Computed values

## CuInAl4S8 (space group F-43m)
TASK results
computed direct–fundamental bandgap difference (TASK): 0.00 eV

## Ge3Sb4O12 (space group I-43d)
TASK results
computed direct–fundamental bandgap difference (TASK): 0.03 eV

## Mg2ZnTe3 (space group Cc)
TASK results
computed direct–fundamental bandgap difference (TASK): 0.00 eV

## InGaO3 II
TASK results
computed direct–fundamental bandgap difference (TASK): 0.22 eV